r2SCAN+rVV10 predicts that LiPtCl4 (space group C2/c) has a nearest-neighbour Pt–Cl distance of 2.33 angstrom and a nearest-neighbour Li–Cl distance of 2.51 angstrom.

r2SCAN+rVV10 gives RbK2VSe4 (space group I-42m) a nearest-neighbour V–Se distance of 2.29 angstrom, a nearest-neighbour K–Se distance of 3.20 angstrom and a nearest-neighbour Rb–Se distance of 3.34 angstrom.

DFT-r2SCAN predicts that Rh4Zn3Ge (space group R-3m) has a nearest-neighbour Rh–Ge distance of 2.50 angstrom and a nearest-neighbour Rh–Zn distance of 2.54 angstrom.

r2SCAN+rVV10 gives Rb4SrCl6 (space group R-3c) a nearest-neighbour Sr–Cl distance of 2.85 angstrom and a nearest-neighbour Rb–Cl distance of 3.25 angstrom.

r2SCAN+U gives BaNiCo2Cl8 (space group P-3) a nearest-neighbour Co–Cl distance of 2.27 angstrom, a nearest-neighbour Ni–Cl distance of 2.40 angstrom and a nearest-neighbour Ba–Cl distance of 3.41 angstrom.

DFT-r2SCAN gives Nb5W2Mo5 (space group C2/m) a nearest-neighbour Nb–W distance of 2.74 angstrom, a nearest-neighbour W–Mo distance of 2.74 angstrom and a nearest-neighbour Nb–Mo distance of 2.76 angstrom.

DFT-r2SCAN predicts that AgAu3 (space group Cmmm) has an Ag–Ag nearest-neighbor distance of 2.90 angstrom and an Au–Au nearest-neighbor distance of 2.90 angstrom.

DFT-r2SCAN predicts that Ba2PdSn6 (space group P-3m1) has a nearest-neighbour Pd–Sn distance of 2.76 angstrom and a nearest-neighbour Ba–Sn distance of 3.62 angstrom.

r2SCAN+rVV10 predicts that Rb2LiCuCl4 (space group Fddd) has a nearest-neighbour Cu–Cl distance of 2.31 angstrom, a nearest-neighbour Li–Cl distance of 2.34 angstrom and a nearest-neighbour Rb–Cl distance of 3.34 angstrom.

DFT-r2SCAN predicts that ScMgCu4Sn2 (space group P4/mmm) has a nearest-neighbour Cu–Sn distance of 2.72 angstrom, a nearest-neighbour Mg–Cu distance of 2.72 angstrom and a nearest-neighbour Sc–Cu distance of 2.79 angstrom.

r2SCAN+rVV10 predicts that RbTl3U2Te6 (space group C2/m) has a nearest-neighbour U–Te distance of 2.90 angstrom, a nearest-neighbour Tl–Te distance of 3.28 angstrom and a nearest-neighbour Rb–Te distance of 3.48 angstrom.

DFT-r2SCAN predicts that Ba2ZnIn3 (space group Cm) has a nearest-neighbour Zn–In distance of 2.91 angstrom and a nearest-neighbour Ba–In distance of 3.49 angstrom.

DFT-r2SCAN gives MnPd4In3 (space group P4/mmm) a nearest-neighbour Mn–Pd distance of 2.78 angstrom and a nearest-neighbour Pd–In distance of 2.78 angstrom.

r2SCAN+U gives Rb2InWF6 (space group Fm-3m) a nearest-neighbour W–F distance of 2.07 angstrom, a nearest-neighbour In–F distance of 2.55 angstrom and a nearest-neighbour Rb–F distance of 3.28 angstrom.

DFT-r2SCAN predicts that MgNi2-type NbZn2 has a Zn–Zn nearest-neighbor distance of 2.42 angstrom and a nearest-neighbour Nb–Zn distance of 2.91 angstrom.

DFT-r2SCAN gives CaZn2(AsO4)2·4H2O (space group Pc) a nearest-neighbour H–O distance of 0.97 angstrom, a nearest-neighbour As–O distance of 1.67 angstrom, a nearest-neighbour Zn–O distance of 1.90 angstrom and a nearest-neighbour Ca–O distance of 2.32 angstrom.